r²SCAN run on tetragonal SrCu2O4 (I41/a), at T = 300 K finished: median free path (heat carriers) = 70 nm, median speed (heat carriers) = 3.0 km/s, median lifetime (heat carriers) = 22 ps
r²SCAN run on triclinic K2MgMo2O8·2H2O (P-1), at T = 300 K finished: median free path (heat carriers) = 12 nm, median speed (heat carriers) = 2.4 km/s, median lifetime (heat carriers) = 4.4 ps
r2SCAN+rVV10 run on MgSnSb2 (I-42d), at 600 K finished: median free path (heat carriers) = 140 nm, median speed (heat carriers) = 1.8 km/s, median lifetime (heat carriers) = 61 ps
r²SCAN run on tetragonal Al2SiSe (I-42d), at T = 300 K finished: median free path (heat carriers) = 120 nm, median speed (heat carriers) = 2.9 km/s, median lifetime (heat carriers) = 34 ps